Calculated properties

HSE06-D3(BJ)//r2SCAN+rVV10 gives the etch step (*O)3SiF + HF(g) → (*O)2SiF2 + *OH (HF breaking the Si-O back bond; biaxially strained by +4%) on (101) surface of α-cristobalite SiO2 with a single-silanol density of 4.9 nm⁻² (1.76 nm² cell) a calculated gap between the highest occupied and lowest unoccupied levels of the thin slab before reaction, including surface states of 7.48 eV, a vacuum-referenced highest occupied eigenvalue of the slab prior to the step of -8.85 eV, a slab LUMO energy vs. vacuum before the reaction step of -1.37 eV, a calculated thin-slab energy gap at the reaction saddle point, taking surface states into account of 7.47 eV and a calculated post-reaction thin-slab bandgap (products adsorbed, surface states included) of 7.43 eV.